Compound & Case & Theory & Remark & log10 of the net rate per site in s⁻¹ at 150 °C, for this reaction in the absence of competing ones & log10 of the net rate per site in s⁻¹ at 250 °C, for this reaction in the absence of competing ones & log10 of the net rate per site in s⁻¹ at 350 °C, for this reaction in the absence of competing ones \\
\hline
bare Ru(0001) & reaction HfCp(NMe2)3 → C11H22HfN3* + H* (by C-H scission; HfCp(NMe2)3 = (cyclopentadienyl)tris(dimethylamido)hafnium) at a full inhibitor layer of isopropanol (bound by iPrOH → C3H7O* + ½ H2; 3.8 per nm²), 1.57 nm² cell, gas at 10 Pa & transition-state theory on r2SCAN+rVV10 & not checked against measurements; assumes that the H is carried off; the inhibitors move aside, over an unknown barrier; with estimated vibrations & -9.3 & -8.9 & -8.5 \\